DFT results

formula, symmetry, system, functional, remark, result
a free-standing (101) film of 3 cation layers cut from tetragonal (P42/nmc) Hf0.5Zr0.5O2, -, "indexed on a 3.6 × 3.6 × 5.2 Å cell, Hf and Zr in alternate planes, with 4 × (O replaced by 2 F) on each face per 45 Å² cell", r2SCAN+rVV10, "not checked against measurements; the film left that phase as it relaxed, and what it became depends on the search; the phase may yet survive in DFT", "half the slab's total excess 2D stress along the 7.16 Å lattice vector (tensile positive) -1.24 N/m; half the slab's total excess 2D stress perpendicular to the 7.16 Å lattice vector (tensile positive) -1.26 N/m; absolute off-diagonal in-plane component of the excess stress tensor per face, with one axis along the 7.16 Å cell edge 0.47 N/m"
an isolated pair of neutral P and Zn atoms, -, lowest electronic state found, scalar-relativistic r2SCAN, -, splitting between the two lowest-energy electron configurations found (R = 1.2 Å) 0.69 eV; splitting between the two lowest-energy electron configurations found (R = 1.8 Å) 0.63 eV; splitting between the two lowest-energy electron configurations found (R = 2 Å) 0.12 eV; splitting between the two lowest-energy electron configurations found (R = 2.2 Å) 0.29 eV
low-density a-InGaZnO₄ (ρ = 5.24 g/cm³), -, "mean spectrum of 8 random O atoms, pristine structure from quench run 1, 1 eV line broadening, absolute energy scale set by the measured peak of ZnO", r2SCAN with a full core hole, such values missed their lab check; a learned potential made the glass, O K-edge absorption threshold (taken at a cross-section of 0.25 Mb) 531.82 eV; intensity-weighted mean energy of the O K-edge absorption (528–548 eV) 538.57 eV; photon energy hν of the single maximum in the O K-edge photoabsorption cross-section 534.3 eV
conversion of adsorbed TaBr₅ and adsorbed SiI₃ into adsorbed TaBr₄ and adsorbed SiBrI₃ on Si-terminated TaSi₂(101̄2), -, -, RPBE//rev-vdW-DF2, "the barrier may be far too high, as the path may not begin at the reactant's lowest pose; only an estimate, as no saddle converged", transition-state energy relative to the separately adsorbed reactants 1.22 eV
gas-phase dissociative electron attachment e⁻ + MoCpH(CO) → MoCp(CO)⁻ + H, -, -, B2GP-PLYP-D3(BJ)//ωB97X-D3(BJ), not checked against measurements; a ground state's spin is unsure, thermochemical onset at 0 K 2.05 eV
AlSb, F-43m, "Frank partial of vacancy type, Burgers vector 1/3⟨111⟩, line along ⟨110⟩, fault plane (111), lowest core structure found, dipole array with cores 18 Å apart", HSE06 on r2SCAN geometries, this method missed its lab check, "topmost filled level over both cores, measured from the top of the bulk valence band, at a bulk gap of 1.79 eV 0.20 eV; energy of the lowest empty state with respect to the top of the bulk valence band, taken over both cores, at a bulk energy gap of 1.79 eV 1.28 eV"
tetragonal Rh₂CaGe₂, I4/mmm, structure optimized with r2SCAN, HSE06 + Boltzmann transport with a constant mean free path, not checked against measurements, "three-axis average of the transverse orbital MR at a field-mean free path product of 100 T nm 0.35 %; three-axis average of the transverse orbital MR at a field-mean free path product of 1000 T nm 13 %; longitudinal orbital MR (three-axis average, field × mean free path = 100 T nm) 0.14 %; longitudinal orbital MR (three-axis average, field × mean free path = 1000 T nm) 6.3 %"
Mo(CO)₆ on pristine cubic (bixbyite) In₂O₃(111), -, "undissociated, 0.56 molecules/nm²", r2SCAN+rVV10, "the gap nearly closes, so it's sensitive to the cell and method; a bond of the surface opens", shortest O-In bond length between adsorbate and surface 2.11 Å; shortest C-O bond length between adsorbate and surface 1.33 Å; largest change in Mo-C bond length on adsorption 0.178 Å; largest change in C-O bond length on adsorption 0.129 Å
perovskite SrTiO₃ supercell of 8 formula units with 1 Ti replaced by Sc and 1 H added interstitially, -, "most stable configuration found, fully relaxed, P1 symmetry, pseudocubic a ≤ b ≤ c", DFT (PBEsol), "not checked against measurements; the cell is polar, so this may be a frozen ferroelectric's response; its symmetry isn't settled; omits the quantum motion that keeps real SrTiO3 non-polar; includes local shifts around the defects", P_ion (formal charges) 11.6 μC/cm2
tetragonal Al₃Ti, I4/mmm, "vacancy-mediated La diffusion, replacing aluminum, with an aluminum-site vacancy as its partner", PBEsol on r2SCAN geometries, the same calculation in r2SCAN missed its lab check, diffusion activation energy at constant vacancy concentration 0.68 eV
"initially bare Si0.5Ge0.5(100), with buckled dimers (p(2×2)), after adsorbing 3.3 Br per nm²", -, "removal of one surface atom as GeBr4(g), 1.23 nm² slab cell", rev-vdW-DF2//r2SCAN+rVV10, not checked against measurements; an upper bound; one random arrangement of the alloy, "removal energy at the easiest site found, with any ligands taken from the surface 6.01 eV"
metathesis reaction SnCl₄ + BH₃ → SnHCl₃ + BH₂Cl in the gas phase, -, -, transition-state theory with Eckart tunneling on ωB97M-V//ωB97X-D3(BJ), "not checked against measurements; overstated, as the saddle lies below the reactants", log10(k_∞/cm³ molecule⁻¹ s⁻¹) at 100 °C -13.9; log10(k_∞/cm³ molecule⁻¹ s⁻¹) at 200 °C -13.6; log10(k_∞/cm³ molecule⁻¹ s⁻¹) at 300 °C -13.4; log10(k_∞/cm³ molecule⁻¹ s⁻¹) at 400 °C -13.3